* MgIn8Ga6 (space group R-3): r²SCAN imaginary part of the interband dielectric function at 3 eV 9.8, imaginary part of the interband dielectric function at 5 eV 2.5
* Ce2NbReN6 (space group P21/c): r²SCAN imaginary part of the interband dielectric function at 0.5 eV 32, imaginary part of the interband dielectric function at 0.75 eV 23, imaginary part of the interband dielectric function at 1 eV 18, imaginary part of the interband dielectric function at 1.25 eV 13, imaginary part of the interband dielectric function at 1.5 eV 9.6, imaginary part of the interband dielectric function at 2 eV 14
* Co3Zn5 (space group Cmmm): r²SCAN imaginary part of the interband dielectric function at 3 eV 15, imaginary part of the interband dielectric function at 5 eV 10
* Y2Cu2SnSi (space group P-6m2): r²SCAN imaginary part of the interband dielectric function at 0.5 eV 12, imaginary part of the interband dielectric function at 0.75 eV 16, imaginary part of the interband dielectric function at 1 eV 62, imaginary part of the interband dielectric function at 1.25 eV 26, imaginary part of the interband dielectric function at 1.5 eV 26, imaginary part of the interband dielectric function at 2 eV 12
* Rb3AuPo (space group P63/m): r2SCAN+rVV10 imaginary part of the interband dielectric function at 0.5 eV 8.5, imaginary part of the interband dielectric function at 0.75 eV 0.12, imaginary part of the interband dielectric function at 1 eV 0.06, imaginary part of the interband dielectric function at 1.25 eV 0.04, imaginary part of the interband dielectric function at 1.5 eV 0.21, imaginary part of the interband dielectric function at 2 eV 0.58
* SrCaAgAu (space group F-43m): r²SCAN imaginary part of the interband dielectric function at 0.5 eV 26, imaginary part of the interband dielectric function at 0.75 eV 6.4, imaginary part of the interband dielectric function at 1 eV 3.4, imaginary part of the interband dielectric function at 1.25 eV 3.2, imaginary part of the interband dielectric function at 1.5 eV 3.6, imaginary part of the interband dielectric function at 2 eV 6.8
* La2IrPd3Ge4 (space group P4mm): r²SCAN imaginary part of the interband dielectric function at 3 eV 8.4, imaginary part of the interband dielectric function at 5 eV 8.2
* Co4N (space group Pm-3m): r²SCAN imaginary part of the interband dielectric function at 0.5 eV 58, imaginary part of the interband dielectric function at 0.75 eV 29, imaginary part of the interband dielectric function at 1 eV 39, imaginary part of the interband dielectric function at 1.25 eV 29, imaginary part of the interband dielectric function at 1.5 eV 26, imaginary part of the interband dielectric function at 2 eV 19
* SrAu9Bi2 (space group R-3m): r²SCAN imaginary part of the interband dielectric function at 3 eV 15, imaginary part of the interband dielectric function at 5 eV 5.7
* Ti4SnBiN2 (space group P-6m2): r²SCAN imaginary part of the interband dielectric function at 0.5 eV 43, imaginary part of the interband dielectric function at 0.75 eV 42, imaginary part of the interband dielectric function at 1 eV 37, imaginary part of the interband dielectric function at 1.25 eV 32, imaginary part of the interband dielectric function at 1.5 eV 26, imaginary part of the interband dielectric function at 2 eV 18
* La4Pd3Zn (space group Pmm2): r²SCAN imaginary part of the interband dielectric function at 0.5 eV 74, imaginary part of the interband dielectric function at 0.75 eV 49, imaginary part of the interband dielectric function at 1 eV 32, imaginary part of the interband dielectric function at 1.25 eV 21, imaginary part of the interband dielectric function at 1.5 eV 19, imaginary part of the interband dielectric function at 2 eV 14
* Ca2Ag2In (space group C2/c): r²SCAN imaginary part of the interband dielectric function at 0.5 eV 69, imaginary part of the interband dielectric function at 0.75 eV 54, imaginary part of the interband dielectric function at 1 eV 40, imaginary part of the interband dielectric function at 1.25 eV 29, imaginary part of the interband dielectric function at 1.5 eV 22, imaginary part of the interband dielectric function at 2 eV 11
* La3PdSn3Ge2 (space group P-62m): r²SCAN imaginary part of the interband dielectric function at 0.5 eV 101, imaginary part of the interband dielectric function at 0.75 eV 44, imaginary part of the interband dielectric function at 1 eV 25, imaginary part of the interband dielectric function at 1.25 eV 23, imaginary part of the interband dielectric function at 1.5 eV 28, imaginary part of the interband dielectric function at 2 eV 22
* AgAuZn (space group P-6m2): r²SCAN imaginary part of the interband dielectric function at 0.5 eV 7.2, imaginary part of the interband dielectric function at 0.75 eV 42, imaginary part of the interband dielectric function at 1 eV 19, imaginary part of the interband dielectric function at 1.25 eV 9.0, imaginary part of the interband dielectric function at 1.5 eV 11, imaginary part of the interband dielectric function at 2 eV 12
* ScZr2Al (space group P4/mmm): r²SCAN imaginary part of the interband dielectric function at 0.5 eV 64, imaginary part of the interband dielectric function at 0.75 eV 51, imaginary part of the interband dielectric function at 1 eV 39, imaginary part of the interband dielectric function at 1.25 eV 35, imaginary part of the interband dielectric function at 1.5 eV 32, imaginary part of the interband dielectric function at 2 eV 22
* MnFe3 (space group Imm2): r²SCAN imaginary part of the interband dielectric function at 3 eV 14, imaginary part of the interband dielectric function at 5 eV 6.3
* Ba3ScTa2O9 (space group P-3m1): r²SCAN imaginary part of the interband dielectric function at 0.5 eV 0.33, imaginary part of the interband dielectric function at 0.75 eV 0.08, imaginary part of the interband dielectric function at 1 eV 0.04, imaginary part of the interband dielectric function at 1.25 eV 0.21, imaginary part of the interband dielectric function at 1.5 eV 0.37, imaginary part of the interband dielectric function at 2 eV 0.64
* HfZn3 (space group R-3m): r²SCAN imaginary part of the interband dielectric function at 0.5 eV 62, imaginary part of the interband dielectric function at 0.75 eV 51, imaginary part of the interband dielectric function at 1 eV 43, imaginary part of the interband dielectric function at 1.25 eV 31, imaginary part of the interband dielectric function at 1.5 eV 26, imaginary part of the interband dielectric function at 2 eV 18
* Sr2Au6GaSi (space group R-3m): r²SCAN imaginary part of the interband dielectric function at 0.5 eV 56, imaginary part of the interband dielectric function at 0.75 eV 43, imaginary part of the interband dielectric function at 1 eV 33, imaginary part of the interband dielectric function at 1.25 eV 24, imaginary part of the interband dielectric function at 1.5 eV 21, imaginary part of the interband dielectric function at 2 eV 13
* Ir3GaAl2 (space group P4/mmm): r²SCAN imaginary part of the interband dielectric function at 3 eV 12, imaginary part of the interband dielectric function at 5 eV 7.9
* YPd3Si (space group P4mm): r²SCAN imaginary part of the interband dielectric function at 3 eV 10, imaginary part of the interband dielectric function at 5 eV 5.1
* Hf2PdGa (space group P4/mmm): r²SCAN imaginary part of the interband dielectric function at 0.5 eV 61, imaginary part of the interband dielectric function at 0.75 eV 53, imaginary part of the interband dielectric function at 1 eV 29, imaginary part of the interband dielectric function at 1.25 eV 20, imaginary part of the interband dielectric function at 1.5 eV 29, imaginary part of the interband dielectric function at 2 eV 18
* maucherite (Ni11As8): r²SCAN imaginary part of the interband dielectric function at 3 eV 13, imaginary part of the interband dielectric function at 5 eV 11
* PtCuZn (space group P3m1): r²SCAN imaginary part of the interband dielectric function at 3 eV 8.6, imaginary part of the interband dielectric function at 5 eV 7.1
* Y2Pt3CuGe4 (space group P-4m2): r²SCAN imaginary part of the interband dielectric function at 0.5 eV 46, imaginary part of the interband dielectric function at 0.75 eV 34, imaginary part of the interband dielectric function at 1 eV 26, imaginary part of the interband dielectric function at 1.25 eV 21, imaginary part of the interband dielectric function at 1.5 eV 16, imaginary part of the interband dielectric function at 2 eV 11
* VNi2Al3 (space group P4/mmm): r²SCAN imaginary part of the interband dielectric function at 3 eV 14, imaginary part of the interband dielectric function at 5 eV 10
* Sr2RhZn2 (space group C2/m): r²SCAN imaginary part of the interband dielectric function at 0.5 eV 70, imaginary part of the interband dielectric function at 0.75 eV 46, imaginary part of the interband dielectric function at 1 eV 29, imaginary part of the interband dielectric function at 1.25 eV 20, imaginary part of the interband dielectric function at 1.5 eV 16, imaginary part of the interband dielectric function at 2 eV 15
* LaMg2Ni3 (space group P6/mmm): r²SCAN imaginary part of the interband dielectric function at 3 eV 13, imaginary part of the interband dielectric function at 5 eV 5.9
* Cs2Hg2SnI4 (space group I4/mmm): r2SCAN+rVV10 imaginary part of the interband dielectric function at 3 eV 5.5, imaginary part of the interband dielectric function at 5 eV 3.8
* SrPd2Al2 (space group P4/nmm): r²SCAN imaginary part of the interband dielectric function at 3 eV 4.1, imaginary part of the interband dielectric function at 5 eV 4.1
* Nb12In3Ga (space group Pmmm): r²SCAN imaginary part of the interband dielectric function at 3 eV 21, imaginary part of the interband dielectric function at 5 eV 9.3
* MgNbZn6 (space group P4/mmm): r²SCAN imaginary part of the interband dielectric function at 3 eV 24, imaginary part of the interband dielectric function at 5 eV 6.3